DFT results

At the ωB97M-V without VV10//ωB97X-D3(BJ) level, gaseous RuCl3(OH) (name: trichloro(hydroxo)ruthenium) shows a net dipole moment of 1.49 D. At the HSE06 on r2SCAN geometries level, an In atom (neighbours O at 2.02, 2.11, 2.20 and 2.22 Å; nearest metal Zn at 2.77 Å; 1.6 Å from the defect) with the most spin in its sphere at an O vacancy (charge +1; the missing O was bonded to 2 In and 1 Zn; nearest metals In at 1.6 Å, Zn at 2.1 Å, In at 2.5 Å, In at 2.6 Å and Zn at 2.7 Å) in amorphous In-Zn oxide (In:Zn = 5:1) (remark: a learned potential made the glass; it may ionize in a larger cell; this form is never the stable one in HSE06) shows a s-like net spin within the atom's PAW radius of 0.070 electrons, an α minus β p-electron population in the atom's PAW sphere of 0.048 electrons and a d contribution to the atomic spin moment inside the PAW sphere of 0.009 electrons.